{"formula": "ReSTe", "sg": "I-4m2", "case": "Ni substituting for Re, 1 in 8", "xc": "PBEsol", "calculated E_LUMO − E_HOMO [eV]": 0.000}
{"formula": "ZrFe₄Si₂", "sg": "P4₂/mnm, tetragonal", "xc": "r2SCAN", "electronic DOS in a window of about ±0.4 eV centered on the Fermi energy [states/eV per atom]": 0.647, "near-EF spin polarization [%]": -21.15, "largest atomic spin magnetic moment [μB]": 2.482}
{"formula": "HfZr₄C₅", "sg": "C2/m, monoclinic", "case": "V_C[0] defect (site 1 of 3), 30-atom supercell, referenced to the pure elements", "xc": "r2SCAN", "formation energy [eV]": 1.10}
{"formula": "CuAu-type NiPt", "case": "Cu_Ni defect, site fraction 1/16", "xc": "r2SCAN", "electronic DOS in a window of about ±0.4 eV centered on the Fermi energy [states/eV per atom]": 1.019, "near-EF spin polarization [%]": -57.74, "total spin moment per cell [μB]": 19.81, "largest atomic spin magnetic moment [μB]": 1.020}
{"formula": "Hf₂Ni₄ZnIn", "case": "slab model of the (101̄0) surface, thickness ~7 Å, Pt replacing the outermost Ni atoms", "xc": "HSE06", "electron work function [eV]": 4.45}
{"formula": "kotulskite (PdTe)", "case": "(101̄0) slab, 10.8 Å slab", "xc": "rev-vdW-DF2", "electron work function [eV]": 4.92}
{"formula": "MgCd₂Hg₂S₅ (100) surface", "sg": "I4̄m2, tetragonal", "case": "4.1 Å slab", "xc": "r2SCAN", "surface energy per unit area [J m⁻²]": 0.34}
{"formula": "Ta₅Mo₃ (010) surface", "sg": "C2/m, monoclinic", "case": "4.8 Å slab", "xc": "EAM (force field)", "surface energy per unit area [J m⁻²]": 2.46}